First-principles data

With r2SCAN meta-GGA, we obtain for tetragonal MnRhPdGe (manganese rhodium palladium germanide) (I-4m2) a D(EF) of 0.37 per eV per atom.
Calculations on monoclinic ZnCrPa2O8 (zinc chromium protactinium oxide) (C2/m) with r2SCAN meta-GGA yield a hole eff. mass (7° from bc-plane normal) of 5.7 m_e and a hole effective mass mh* at 7° from [001] of 22 m_e.